Computed values

| Compound | Space group | System | Functional | Remark | Result |
|---|---|---|---|---|---|
| rhombohedral ordered Ba0.8Sr0.2H2 | R-3m, No. 166 | - | DFT-r2SCAN | - | mean Bader basin volume (Ba) 29.2 Å³; mean Bader basin volume (Sr) 21.1 Å³; mean Bader basin volume (H) 16.2 Å³ |
| MnThBr6 | P-31m | - | r2SCAN+U+rVV10 | - | electron density of states mass 7.2 m_e; effective density of conduction states at 300 K 4.8e+20 per cm³; distance to the next conduction band of its spin 0.53 eV; hole mass 6.0 m_e; hole density of states mass 9.0 m_e; effective density of valence states at 300 K 6.8e+20 per cm³ |
| rhombohedral lithium silver germanide Li2AgGe | R-3m, No. 166 | - | DFT-r2SCAN | - | mean Bader charge (Li) 0.86 e; mean Bader charge (Ag) -0.75 e; mean Bader charge (Ge) -0.96 e |
| DyNiGa2 | Cmcm | - | DFT-r2SCAN | - | interband ε2 (0.5 eV) 43; interband ε2 (0.75 eV) 28; interband ε2 (1 eV) 22; interband ε2 (1.25 eV) 24; interband ε2 (1.5 eV) 29; interband ε2 (2 eV) 20 |
| triclinic silver orthogermanate | P-1, No. 2 | - | r2SCAN + spin-orbit coupling | - | valence spin splitting 0.00 meV; valence spin splitting coefficient α 0.00 eV Å; conduction spin splitting 0.00 meV; conduction spin splitting coefficient α 0.00 eV Å |
| orthorhombic digallium triselenide | Imm2, No. 44 | - | r2SCAN+rVV10 | - | electron effective mass 0.17 electron masses |
| monoclinic Pb2Cu10O16Se4Cl7 | Cm, No. 8 | - | r2SCAN+U+rVV10 | - | electrons per atom (filled shells, Se 4p) 2.1; band centre from the valence band top (filled shells, Se 4p) -5.67 eV; electrons per atom (filled shells, Cl 3p) 5.6; band centre from the valence band top (filled shells, Cl 3p) -2.18 eV; electrons per atom (filled shells, O 2p) 4.9; band centre from the valence band top (filled shells, O 2p) -3.73 eV |
| tetragonal palladium copper antimonide Pd5CuSb | P4/mmm, No. 123 | - | DFT-r2SCAN | - | absorption of a small sphere in water (400 to 700 nm) 18 μm²/μm³; absorption of a small sphere in water (700 to 1350 nm) 5.3 μm²/μm³ |
| monoclinic calcium actinium cobalt oxide CaAc2CoO6 | P2_1/c, No. 14 | - | DFT-HSE06 | - | calculated least direct gap 3.14 eV; calculated band gap with spin-orbit coupling 3.10 eV |
| tetragonal scandium titanium gold nitride ScTi2AuN | P4/mmm, No. 123 | - | DFT-r2SCAN | - | interband ε2 (3 eV) 11; interband ε2 (5 eV) 6.9 |
| AcGa | Cmcm | - | DFT-r2SCAN | - | volume 31.0 Å³ per atom |
| monoclinic Ba-Pd-Cu compound Ba8Pd2Cu | C2/m, No. 12 | - | r2SCAN+rVV10 | - | field gradient Vzz (Pd) 7.60 ×10²¹ V/m²; field gradient's asymmetry (Pd) 0.55; quadrupole coupling size (Pd) 121 MHz; highest NQR line (Pd) 34.6 MHz; field gradient Vzz (Cu) -4.52 ×10²¹ V/m²; field gradient's asymmetry (Cu) 0.24 |
| tetragonal Gd-Cu-Sn compound GdCu2Sn2 | P4/nmm, No. 129 | - | DFT-r2SCAN | - | plasma frequency 4.11 eV; rms Fermi velocity 6.45 ×10⁵ m/s; resistivity times mean free path 19.8 ×10⁻¹⁶ Ω m²; lowest plasma frequency 3.34 eV; highest plasma frequency 4.45 eV; resistivity times mean free path along best axis 17.1 ×10⁻¹⁶ Ω m² |
| tetragonal La-Y-Ag compound La3Y4Ag | P4/mmm, No. 123 | - | DFT-r2SCAN | - | nearest neighbours (Y–Ag) 3.16 Å; nearest neighbours (La–Y) 3.65 Å |
| triclinic C10H9F2N3O | P-1, No. 2 | - | r2SCAN+rVV10 | - | mean Bader basin volume (C) 9.0 Å³; mean Bader basin volume (H) 6.3 Å³; mean Bader basin volume (O) 18.4 Å³; mean Bader basin volume (N) 12.1 Å³; mean Bader basin volume (F) 14.7 Å³ |
| Ti3CoIr2GaAl2 | Amm2 | - | DFT-r2SCAN | - | states at the Fermi level 0.35 per eV per atom |
| hexagonal Mg-Ga-Sn compound Mg5Ga5Sn | P-6m2, No. 187 | 119Sn Mössbauer spectrum | DFT-r2SCAN | - | isomer shift against CaSnO3 or SnO2 (Sn) 2.28 mm/s; quadrupole splitting (Sn) -0.16 mm/s; field gradient Vzz (Sn) 1.95 ×10²¹ V/m²; field gradient's asymmetry (Sn) 0.00 |
| tetragonal palladium gold antimonide Pd12Au3Sb | P4/mmm, No. 123 | - | DFT-r2SCAN | - | formation energy -0.15 eV per atom |
| VPd9Sb2 | P4/mmm | - | DFT-r2SCAN | - | sizes of spin moments (with spin-orbit coupling, V) 1.91 μB |
| monoclinic zinc hydrazinecarboxylate | Pc, No. 7 | - | r2SCAN+rVV10 | - | bulk modulus 30 GPa |
| monoclinic tantalum chromium silicide TaCrSi4 | C2/m, No. 12 | - | DFT-r2SCAN | - | volume 13.1 Å³ per atom |
| rhombohedral ordered SnSb0.5As0.5 | R3m, No. 160 | - | r2SCAN+rVV10 | - | absorption of a small sphere in water (400 to 700 nm) 7.9 μm²/μm³; absorption of a small sphere in water (700 to 1350 nm) 2.8 μm²/μm³ |
| orthorhombic Ti-In compound TiIn | Pnma, No. 62 | - | DFT-r2SCAN | - | mean Bader charge (Ti) 0.87 e; mean Bader charge (In) -0.87 e |
| monoclinic Ta2TeSe2 | C2/m, No. 12 | - | r2SCAN+rVV10 | - | mean Bader charge (Ta) 1.12 e; mean Bader charge (Te) -0.58 e; mean Bader charge (Se) -0.83 e |
| orthorhombic NH4H2PO4 | P2_12_12_1, No. 19 | - | r2SCAN + spin-orbit coupling | - | valence spin splitting 0.00 meV; conduction spin splitting 0.00 meV |
| monoclinic silver molybdenum selenide AgMo6Se6 | C2/m, No. 12 | - | r2SCAN+rVV10 | - | electrons per atom (filled shells, Ag 4d) 9.8; band centre from the Fermi level (filled shells, Ag 4d) -3.75 eV; electrons per atom (filled shells, Mo 4d) 5.1; band centre from the Fermi level (filled shells, Mo 4d) -2.32 eV; electrons per atom (filled shells, Se 4p) 4.4; band centre from the Fermi level (filled shells, Se 4p) -3.06 eV |
| monoclinic RePO5 | C2/c, No. 15 | - | DFT-r2SCAN | - | magnetic moment 0.00 μB per atom |
| parkerite-type Bi2Ni3S2 | - | - | DFT-r2SCAN | - | unscreened plasma energy of free electrons 3.77 eV; least unscreened plasma energy over polarisations 3.14 eV; lowest plasmon 19.34 eV; plasmonic quality −ε1/ε2 at 633 nm 0.04; sunlight absorbed by an opaque piece 45 %; daylight through a 10 nm film 26 % |
| hexagonal Hf-Pd-Cu-Al compound Hf3Pd2CuAl3 | P-62m, No. 189 | - | DFT-r2SCAN | - | interband ε2 (0.5 eV) 34; interband ε2 (0.75 eV) 43; interband ε2 (1 eV) 47; interband ε2 (1.25 eV) 33; interband ε2 (1.5 eV) 31; interband ε2 (2 eV) 28 |
| tetragonal MgLiPS4 | I-4, No. 82 | - | DFT-r2SCAN | - | electron mass (in the ab plane) 1.2 m_e; electron mass (along c) 0.64 m_e |
| hexagonal Ti4GeC2P | P-6m2, No. 187 | - | DFT-r2SCAN | - | volume 13.0 Å³ per atom |
| tetragonal TbBa2O3Cl | P4/nmm, No. 129 | - | r2SCAN shifted to the HSE06 gap | 4f levels left out | onset of direct absorption at 1 per μm 5.57 eV; calculated onset above band gap 0.80 eV; onset of direct absorption at 10 per μm 6.08 eV; direct absorption at 589 nm 0.00 per μm; efficiency of an ideal solar cell 0.5 μm thick by direct absorption 0.0 % |